## Pt(MeCp)Me3 adsorbed on bare anatase TiO2(101), adsorbed as the whole molecule, 0.86 per square nanometre
r2SCAN+rVV10 results
closest bonding distance of adsorbate C to surface Ti: 2.96 angstrom
largest Δr(Pt–C) upon adsorption: -0.025 angstrom
largest-magnitude change in C-C bond length on adsorption (signed): 0.012 angstrom